cubic BaNbO3(100)/trigonal CaZn2P2(0001) stack by r2SCAN+rVV10 (remark: this method failed a lab check: work of separation) -> work of separation 0.94 J/m²
CoAl/AlP(110) by r2SCAN with HSE06 band edges (remark: this method failed a lab check: a barrier's change between two contacts on one III–V crystal; this method failed a lab check: a barrier's change between two nitrides or other such compounds on Si or Ge) -> electron barrier 0.50 eV, hole barrier 1.76 eV